Simulation summary

Compound, Space group, Case, Theory, Remark, Result
reaction MoCp(CO)2(NO)* → Mo(CO)2(NO)* + (Cp)* on Mo(110) precovered with 1.7 (Cp) per nm², -, 1.75 nm² cell, harmonic transition-state theory on rev-vdW-DF2, "this method missed its lab check on clean surfaces' barriers; an adsorbed state may be short-lived; it may split as it lands; the barrier may be too high, as the path starts above the reactants' lowest state; may be too fast, as any rise to the separated fragments isn't counted", log10 of the forward rate constant in s⁻¹ (200 °C) -17.0; log10 of the forward rate constant in s⁻¹ (300 °C) -11.7; log10 of the forward rate constant in s⁻¹ (400 °C) -7.9
Ge, Fd-3m, "(111) intrinsic stacking fault, under 3% tensile strain along the plane's normal, counting the work against that constant stress, repeated every 47 Å", HSE06 on r²SCAN geometries, not checked against measurements; the cell has little or no gap; a shift away from the gap comes only from the repetition, theoretical band gap narrowing 0.023 eV; valence band edge relative to the perfect crystal's 0.032 eV; conduction band edge relative to the perfect crystal's 0.009 eV
"layered hexagonal Al0.75Sc0.25N doped with 4.17 cat% In, held flat", -, "stress-free, one quasi-random Al34Sc12In2N48 cell", r²SCAN+rVV10, -, effective coordination number of Al 4.5; mean bond length of Al 1.970 Å; effective coordination number of Sc 4.9; mean bond length of Sc 2.107 Å; effective coordination number of In 4.9; mean bond length of In 2.141 Å
reaction Ti(CH3CH(CH3)OH)(CH3CH(CH3)O)3(NH2)* → Ti(CH3CH(CH3)O)3(NH2)* + CH3CH(CH3)OH* on N/Ti-terminated TiN(100), -, -, rev-vdW-DF2, this method puts whole depositions too far uphill, reaction energy (each species adsorbed separately) -0.28 eV
InP (space group F-43m) doped with 3.1×10²⁰ cm⁻³ Cd occupying 1.56% of the In sublattice, -, "periodic array of neutral dopants, at the undoped r2SCAN+rVV10 lattice, no spin-orbit coupling", LAK on r²SCAN geometries, not checked against measurements, theoretical band gap of the undoped host 1.599 eV
α-cristobalite SiO2(101) with 4.9 single silanols per nm², -, "reaction O-SiH3* + O3 → O-SiH2(OOOH)* (oxidant's insertion; following O-H* + SiH3(NiPr2) → O-SiH3* + HNiPr2; the grafted Si is bonded to one O of the surface), 1.63 nm² cell", transition-state theory on ωB97M-V//r²SCAN+rVV10, not checked against measurements; one determinant describes ozone poorly, "log10 of the rate of crossing the barrier in s⁻¹ (from the gas at 1 Torr, per free site, 100 °C) -2.4; log10 of the rate of crossing the barrier in s⁻¹ (from the gas at 1 Torr, per free site, 200 °C) -1.4; log10 of the rate of crossing the barrier in s⁻¹ (from the gas at 1 Torr, per free site, 300 °C) -0.7; log10 of the rate of crossing the barrier in s⁻¹ (from the gas at 1 Torr, per free site, 400 °C) -0.2; log10 of the rate constant of crossing the barrier in s⁻¹ (from the adsorbed state, 100 °C) 4.7; log10 of the rate constant of crossing the barrier in s⁻¹ (from the adsorbed state, 200 °C) 6.3"
ZnO, -, "Li_Zn center, in its lowest form at each charge", hybrid DFT (HSE06), not checked against measurements, "relaxation volume (charge -1, Fermi level at the valence band top) -3.4 Å³; relaxation volume (charge -1, Fermi level at the conduction band bottom) -6.0 Å³; slope of the formation energy with tensile biaxial strain in the (001) plane (charge -1, Fermi level at the valence band top) 41 meV/%; slope of the formation energy with tensile strain under uniaxial stress along [100] (charge -1, Fermi level at the valence band top) 12 meV/%"
ZrSiO4, I41/amd, interstitial H, r²SCAN with HSE06 band edges, a lower state may be missing; the host's gap may be too narrow, transition level above valence band (+1/-1) 4.63 eV; transition level below conduction band (+1/-1) 1.81 eV
gas-phase reaction [InMe2(SH)]2 → 2 InMe2(SH), -, -, a collision-limit estimate on ωB97M-V//PBE0-D3(BJ), not checked against measurements, log10 of an upper bound on the high-pressure rate constant in s⁻¹ (200 °C) 5.0; log10 of an upper bound on the high-pressure rate constant in s⁻¹ (300 °C) 7.7; log10 of an upper bound on the high-pressure rate constant in s⁻¹ (400 °C) 9.6
the reaction IrCl(CO)* → IrCl* + CO* on Al/Ir-terminated IrAl(110), -, -, harmonic transition-state theory on rev-vdW-DF2, this method missed its lab check on barriers, "log10 of the forward rate constant in s⁻¹ (200 °C) 2.5; log10 of the forward rate constant in s⁻¹ (300 °C) 4.3; log10 of the forward rate constant in s⁻¹ (400 °C) 5.5; log10 of the backward rate constant in s⁻¹ (300 °C, per site at unit coverages) 3.8"
gas-phase reaction P(nPr)3 → P(nPr)2 + nPr, -, -, a collision-limit estimate on r²SCAN-D4//PBE0-D3(BJ), not checked against measurements, log10 of an upper bound on the high-pressure rate constant in s⁻¹ (200 °C) -8.7; log10 of an upper bound on the high-pressure rate constant in s⁻¹ (300 °C) -3.5; log10 of an upper bound on the high-pressure rate constant in s⁻¹ (400 °C) 0.1
V_O defect in amorphous InGaZnO4 with a low density of 5.53 g/cm³, -, mean over O sites bonded to 3 In + 1 Zn, DFT (r2SCAN), a learned potential made the glass; not checked against measurements, energy relative to the average O site (charge +2) -0.26 eV
Pt(111) with 0.9 Br per nm² on its terrace, -, "etch step *Pt + *Br → PtBr(g) (the Pt is an adatom, and takes Br from the terrace), 1.07 nm² cell", rev-vdW-DF2//r²SCAN+rVV10, not checked against measurements; its electronic state is in doubt; the open-shell product is less sure, desorption energy of the gaseous product 4.27 eV
the gas-phase dissociative electron attachment e⁻ + GeMe3(OiPr) → GeMe3 + OiPr⁻, -, -, r²SCAN-D4//ωB97X-D3(BJ), not checked against measurements, thermochemical threshold energy at 0 K 2.15 eV
gas-phase reaction RuCpI(CO)2 → RuCpI(CO) + CO, -, -, a collision-limit estimate on CCSD(T)//PBE0-D3(BJ), not checked against measurements, log10 of an upper bound on the high-pressure rate constant in s⁻¹ (200 °C) 0.4; log10 of an upper bound on the high-pressure rate constant in s⁻¹ (300 °C) 3.5; log10 of an upper bound on the high-pressure rate constant in s⁻¹ (400 °C) 5.7
polar orthorhombic ZrO2 (space group Pca2_1) with 3.12% of the cations replaced by Nb and 1.56% of the anions replaced by N, -, "stress-free, one quasi-random Zr31NbO63N cell, single domain, axis 1 the long one and 3 along the polarization as counted from fluorite", r²SCAN+rVV10, not checked against measurements, "piezoelectric constant d33 -2.4 pm/V; piezoelectric constant d31 -3.1 pm/V; piezoelectric constant d32 -3.3 pm/V; piezoelectric constant d15 -3.4 pm/V; piezoelectric constant d24 8.9 pm/V; piezoelectric constant d33,f of a clamped film (along c) -4.36 pm/V"
"MoTe2 (2H polytype, P63/mmc) containing 5.4×10²⁰ As atoms per cm³ on 2.08% of its Te lattice sites", -, "bulk layered crystal, periodic array of neutral dopants, at the undoped r2SCAN+rVV10 lattice, no spin-orbit coupling", LAK on r²SCAN+rVV10 geometries, not checked against measurements, energy of the conduction valley at K relative to the band edge (undoped host) 0.172 eV; change on doping in the energy of the conduction valley at K relative to the band edge -0.018 eV; depth of the valence valley at K below the valence band edge (undoped host) 0.025 eV; change on doping in the depth of the valence valley at K below the valence band edge 0.096 eV
In-Ga-O in the amorphous phase (In:Ga at. ratio 3:1), -, "In atom (neighbours O at 2.06, 2.11, 2.16, 2.25 and 2.32 Å; H at 1.89 Å; nearest metal In at 3.26 Å; 1.89 Å from the defect) at interstitial H (charge -1; as H on metal; nearest metals In at 1.9 Å, In at 2.0 Å, Ga at 3.0 Å, In at 3.1 Å and In at 3.4 Å)", DFT (r2SCAN), "such values missed their lab check, which had only other elements; a learned potential made the glass; usually not the lowest form at this charge; includes a lasting rearrangement of the glass", quadrupole coupling C_Q of ¹¹⁵In 189 MHz; field-gradient asymmetry η 0.45
gaseous GaC12H27O3 in the saturated vapor over solid Ga2(OtBu)6, -, "molecular crystal, space group P-1, 1 formula unit per primitive cell, hypothetical packing copied from the In analogue, an ordered model of a disordered crystal", rev-vdW-DF2, "this method missed its lab check on differences between like compounds; melting and decomposition are ignored; this method overstates metal-organics' vapor pressures, on average over tenfold; this functional's sublimation energies depend on the pseudopotentials", mole fraction (at the temperature where the vapor pressure is 1 Torr) 0.0035
gas-phase dissociative ionization e⁻ + GaMeI2 → GaI2⁺ + CH3 + 2 e⁻, -, -, ωB97M-V//ωB97X-D3(BJ), not checked against measurements, thermochemical threshold energy at 0 K 10.40 eV
YF3(010), -, "ligand transfer F* + Hhfac → hfac* + HF, which hands hfac to a top Y atom (originally bonded to 8 F), 1.66 nm² cell", r²SCAN+rVV10, this method missed its lab check on barriers; the product has a lower form, "overall barrier (largest rise from any state to a later one, desorption included) 1.44 eV"
Wulff-shaped particle of tetragonal (P42/nmc) Hf0.5Zr0.5O2, -, "bare, from bulk and surface energies alone", r²SCAN on r²SCAN+rVV10 geometries, the same calculation in r2SCAN+rVV10 missed its lab check; rough under about 2 nm, equivalent sphere diameter below which it is more stable than the monoclinic (P21/c) phase (at that phase's density) 1.0 nm
TiO2 in the rutile structure, -, "(111) film strained 25% of the way to the lattice of RuO2, space group Imma", DFT (PBEsol), not checked against measurements, theoretical band gap 1.87 eV
WSi2, I4/mmm, "C11b structure, in shear on (001) along [100], other stresses relaxed", DFT (PBEsol), the same calculation in r2SCAN missed its lab check; in r2SCAN an instability sets in before the peak, ideal shear strength (first peak of the true stress) 39.6 GPa
In-Zn-O in the amorphous phase (In:Zn at. ratio 1:1), -, "O atom (bonded to 2 In and 2 Zn; 2.78 Å from the defect) at an O vacancy holding one H (charge +1; as H on metal; the missing O was bonded to 1 In and 3 Zn; nearest metals Zn at 1.9 Å, Zn at 2.0 Å, Zn at 2.2 Å, In at 2.4 Å and Zn at 3.0 Å)", LAK on r²SCAN geometries, such values missed their lab check; a learned potential made the glass, quadrupole coupling C_Q of ¹⁷O -2.08 MHz
InP, -, "Nb_In center, neutral, 2 unpaired electrons", PBEsol (partly with r²SCAN force constants) + T-matrix and Boltzmann transport, "the same calculation in r2SCAN missed its lab check; leaves out scattering by the defect's spin or reorientation; from a small supercell, whose images affect the defect strongly", threshold defect concentration (lowering the lattice thermal conductivity at 300 K by 10%) 1e+19 cm⁻³; threshold defect concentration (lowering the lattice thermal conductivity at 300 K by 50%) 1.6e+20 cm⁻³
Mo-doped polar orthorhombic (Pca2_1) Hf0.5Zr0.5O2 with Mo on 12.5% of the cation sites and compensating vacancies on 6.25% of the cation sites, -, "stress-free, one quasi-random Zr14Hf12Mo4O64 cell, single domain, axis 1 the long one and 3 along the polarization as counted from fluorite", DFT (r2SCAN), "not checked against measurements; the polar phase is strongly distorted; uncertain, as one strain is very soft", piezoelectric constant d31 -33.5 pm/V; piezoelectric constant d32 7.5 pm/V; piezoelectric constant d15 -112.4 pm/V; piezoelectric constant d24 16.3 pm/V
"aqueous conversion of [Zr(NH2O)(OH)(H2O)5]²⁺ (distorted dodecahedral, singlet, ligand bound by 1 O on N and 1 amine N) to [Zr(NH2OH)(OH)2(H2O)4]²⁺ (pentagonal bipyramidal, singlet, ligand bound by 1 O on N, protonated at amine N)", -, "balanced by liquid water; ligand, in any protonation state: hydroxylamine", LC-ωPBE-D3(BJ)/SMD//B3LYP-D4 with no outer waters, not checked against measurements, standard Gibbs energy change at 25 °C 3.5 kJ/mol
CHC on Ru(10-11), -, -, optB88-vdW//rev-vdW-DF2, the same calculation in rev-vdW-DF2 missed its lab check, formation energy (against CH4(g) and H2(g)) 1.66 eV
tetragonal KNbO3(001) film (space group P4mm) between two short-circuited LaO-terminated LaNiO3(001) electrodes, -, "17 cation planes thick, ending in NbO2, cubic perovskite LaNiO3 strained to fit the film, abrupt single-domain model, planes counted from the interface that the polarization points away from", r²SCAN+rVV10, not checked against measurements, out-of-plane polar cation-anion offset in cation plane 1 0.19 Å; out-of-plane polar cation-anion offset in cation plane 2 0.10 Å; out-of-plane polar cation-anion offset in cation plane 3 0.14 Å; out-of-plane polar cation-anion offset in cation plane 4 0.08 Å; out-of-plane polar cation-anion offset in cation plane 5 0.13 Å; out-of-plane polar cation-anion offset in cation plane 6 0.07 Å
gas-phase reaction Ta(nBu)Cl4 → TaCl4 + nBu, -, -, r²SCAN-D4//PBE0-D3(BJ), -, bond dissociation enthalpy at 298 K 204.8 kJ/mol
"bare, unpassivated (0001) surface of the α polymorph of Al2O3", -, "Ti atom (bonded to 4 O, and to 3 O of the surface) of intact adsorbed Ti(OiPr)4, coverage 0.73 per nm²", r²SCAN ΔSCF on r²SCAN+rVV10 geometries, "its lab check passed, but had no case like this; its calibration, in a metal, may not carry over; less sure, as electrons probably drifted into a level that the hole pulls down; less sure for a transition metal in a compound", "core-level Ti 2p3/2 binding energy (from the vacuum level of the adsorbate-free surface, calibrated to one measured line) 463.42 eV"